Computed values

At the HSE06 hybrid DFT level, silver tantalum sulfide (AgTaS$_{3}$) [P2$_{1}$/m] shows a computed bandgap of 0.71 eV. According to HSE06 hybrid DFT, sodium thorium protactinium telluride (Na$_{3}$ThPa$_{2}$Te$_{6}$) [P$\bar{1}$] has a computed bandgap of 0.00 eV. At the HSE06 hybrid DFT level, CaLuCuSe2S [Cmcm] shows a computed bandgap of 1.93 eV. According to HSE06 hybrid DFT, GeSiTe3 [P-31m] has a computed bandgap of 0.00 eV. According to r2SCAN meta-GGA, Sr$_{3}$Pt$_{4}$In$_{2}$ intermetallic [C2/m] has a computed bandgap of 0.00 eV. According to GW (G₀W₀@r²SCAN), MgGeP$_{2}$ [I$\bar{4}$2d] has a computed bandgap of 2.31 eV. Measurements on MgGeP2 (sphalerite, F-43m) find a band gap of 2.0 eV. At the r2SCAN meta-GGA level, Sr2Au3 [R-3m] shows a computed bandgap of 0.00 eV. At the r²SCAN+rVV10 level, K2BaZn2Se4 [C2/m] shows a computed bandgap of 1.96 eV. According to HSE06 hybrid DFT, Am(CN$_{2}$)Cl [P2$_{1}$/m] has a computed bandgap of 2.13 eV. According to HSE06 hybrid DFT, MnAsSe [Pmn21] has a computed bandgap of 0.00 eV. According to HSE06 hybrid DFT, C$_{7}$H$_{3}$OClF$_{2}$ [P$\bar{1}$] has a computed bandgap of 3.83 eV. At the HSE06 hybrid DFT level, Sr(BrO$_{3}$)$_{2}$ [Cc] shows a computed bandgap of 6.04 eV.